{"compound": "amorphous HfO2 film surface with an areal OH density of 6.7/nm²", "system": "GaCl3 adsorbed on a full inhibitor layer of (dimethylamino)trimethylsilane (bound by SiMe3(NMe2) + H* → SiC3H9* + C2H7N; 2.5 per nm²), 1.19 nm² cell, gas at 10 Pa", "method": "transition-state theory on r2SCAN+rVV10", "remark": "not checked against measurements; one patch of a glass that a learned potential made; with estimated vibrations", "log10 of the equilibrium fractional coverage by the intact molecule at 250 °C, ignoring reactions": 0.0}
{"compound": "methylated amorphous SiO2 (a model of SiOCH), with 2.8 Si-CH3 and 1.4 OH per nm²", "system": "bis(N,N'-diisopropylacetamidinato)cobalt adsorbed, 1.45 nm² cell, gas at 10 Pa", "method": "transition-state theory on r2SCAN+rVV10", "remark": "not checked against measurements; one patch of a glass that a learned potential made; the slab may have a lower form", "log10 of the equilibrium fractional coverage by the intact molecule at 250 °C, ignoring reactions": -6.4}
{"compound": "clean TiN(100)", "system": "Mo(CO)6 adsorbed on a full inhibitor layer of pyridine (bound by pyridine → C5H4N* + ½ H2; 4.5 per nm²), 1.78 nm² cell, gas at 10 Pa", "method": "transition-state theory on rev-vdW-DF2//r2SCAN+rVV10", "remark": "not checked against measurements; its electronic state is in doubt; with estimated vibrations", "log10 of the equilibrium fractional coverage by the intact molecule at 250 °C, ignoring reactions": -9.8}
{"compound": "bare W(110) surface", "system": "tetrakis(dimethylamido)hafnium adsorbed on a full inhibitor layer of octylphosphonic acid (bound by OctPO3H2 → PC8H18O3* + ½ H2; 5.4 per nm²), 1.48 nm² cell, gas at 10 Pa", "method": "transition-state theory on r2SCAN+rVV10", "remark": "not checked against measurements; with estimated vibrations", "log10 of the equilibrium fractional coverage by the intact molecule at 250 °C, ignoring reactions": -10.3}